Calculated properties

At the PET-OMat-S (machine-learned potential) level, Sn5S2Se2Te in R3m (+1.2% biaxial strain in the (10-10) plane) shows a minimum optical phonon frequency ω_min at the Γ point (imaginary modes negative) of 25.94 cm^-1. According to PBEsol, tetragonal Cu4Sn in I4/m (+0.8% biaxial strain in the (001) plane) has a minimum optical phonon frequency ω_min at the Γ point (imaginary modes negative) of 102.2 cm^-1. At the HSE06 level, hexagonal VRuGe in P-6m2 shows a minimum optical phonon frequency ω_min at the Γ point (imaginary modes negative) of 80.12 cm^-1. At the HSE06 level, tetragonal ZnIn2GeN4 in I-42m shows a minimum optical phonon frequency ω_min at the Γ point (imaginary modes negative) of 144.2 cm^-1. At the r²SCAN level, L12 ScIr3 in Pm-3m shows a minimum optical phonon frequency ω_min at the Γ point (imaginary modes negative) of 122.5 cm^-1. According to r²SCAN, trigonal SnCdS2 in P3m1 has a minimum optical phonon frequency ω_min at the Γ point (imaginary modes negative) of 42.30 cm^-1. According to HSE06, tetragonal CaNiAlSi2 in I-4m2 has a minimum optical phonon frequency ω_min at the Γ point (imaginary modes negative) of 108.5 cm^-1. According to PET-OMat-S (machine-learned potential), tetragonal FeCu2Ga4 in I4/mmm (on the lattice of FeCu2Al4) has a minimum optical phonon frequency ω_min at the Γ point (imaginary modes negative) of 65.52 cm^-1. According to rVV10, trigonal TiMo3S6Te2 in P3m1 (+3% biaxial strain in the (0001) plane, other dimensions held) has a minimum optical phonon frequency ω_min at the Γ point (imaginary modes negative) of 13.08 cm^-1. According to r²SCAN, cubic CuSnBi in F-43m (at 3 GPa) has a minimum optical phonon frequency ω_min at the Γ point (imaginary modes negative) of 86.72 cm^-1. According to r²SCAN, tetragonal ordered Cs0.5K1.5S in P-4m2 has a minimum optical phonon frequency ω_min at the Γ point (imaginary modes negative) of 57.09 cm^-1. At the HSE06 level, tetragonal Ba2GeO4 in I4/mmm (+2% uniaxial strain along [001], other dimensions held) shows a minimum optical phonon frequency ω_min at the Γ point (imaginary modes negative) of 98.59 cm^-1. At the HSE06 level, orthorhombic V2Pd in Fmmm shows a minimum optical phonon frequency ω_min at the Γ point (imaginary modes negative) of 55.43 cm^-1. At the PET-OMAD-S (machine-learned potential) level, rhombohedral Li4SrBi2 in R-3m shows a minimum optical phonon frequency ω_min at the Γ point (imaginary modes negative) of 47.97 cm^-1. According to r²SCAN, tetragonal Ti4WRu3 in P4/mmm (on the lattice of Ti4WCo3) has a minimum optical phonon frequency ω_min at the Γ point (imaginary modes negative) of 83.80 cm^-1. According to PBEsol, CsKYInCl6 in R3 has a minimum optical phonon frequency ω_min at the Γ point (imaginary modes negative) of 31.07 cm^-1, a mean clamped-ion dielectric constant of 3.125, a n_avg (long-wavelength limit, mean over directions) of 1.768 and a refractive index difference ne − no of -0.032. According to PBEsol, RuAl2 in Fddd (+1.5% uniaxial strain along [010], other dimensions held) has a minimum optical phonon frequency ω_min at the Γ point (imaginary modes negative) of 132.3 cm^-1. At the SevenNet-l3i5+D3(BJ) (machine-learned potential) level, LiH2N in P-421m shows a minimum optical phonon frequency ω_min at the Γ point (imaginary modes negative) of 204.3 cm^-1. At the r²SCAN level, LaLiO2 in R-3m shows a minimum optical phonon frequency ω_min at the Γ point (imaginary modes negative) of 166.1 cm^-1, a mean clamped-ion dielectric constant of 3.322, a n_avg (long-wavelength limit, mean over directions) of 1.823 and a refractive index difference ne − no of -0.258. According to HSE06+D3(BJ), Zn2SiGeSe6 in R3 (-1.5% uniaxial strain along [0001]) has a minimum optical phonon frequency ω_min at the Γ point (imaginary modes negative) of 38.44 cm^-1. According to HISS, BaSiF6 in R-3m (+3% uniaxial strain along [0001], other dimensions held) has a minimum optical phonon frequency ω_min at the Γ point (imaginary modes negative) of 40.15 cm^-1. According to EAM (force field), PtAu3 in C2/m (+2.4% biaxial strain in the (001) plane) has a minimum optical phonon frequency ω_min at the Γ point (imaginary modes negative) of 35.08 cm^-1. At the r²SCAN level, rhombohedral NiPt in R-3m shows a minimum optical phonon frequency ω_min at the Γ point (imaginary modes negative) of 130.2 cm^-1. At the PBEsol level, In4PAsSb2 in R3m (remark: metallic, and in good metals electrons carry most of the heat; the lattice part leaves out scattering by electrons, so may be too high) shows a minimum optical phonon frequency ω_min at the Γ point (imaginary modes negative) of 27.76 cm^-1, an average κL at 300 K of 7.602 W/m·K, a κph(300 K) perpendicular to the c axis of 8.687 W/m·K and an isotopically pure lattice thermal conductivity κ_pure at 300 K, averaged over x, y and z of 7.624 W/m·K.